* Pb3HfTi2O9 (space group Cmmm): SevenNet-0+D3(BJ) (machine-learned potential) heat of formation -2.47 eV/atom
* tantalum arsenide (space group P-62m): MACE-MPA-0 (machine-learned potential) heat of formation 0.13 eV/atom
* LiMg6FeO8 (space group P4/mmm): DFT (PBE) heat of formation -2.41 eV/atom
* corundum-type indium oxide: RPBE (remark: doubtful: it includes the strain energy of another functional's geometry) heat of formation -1.36 eV/atom; vs measured: formation enthalpy -925.92 kJ/mol (α, 298 K)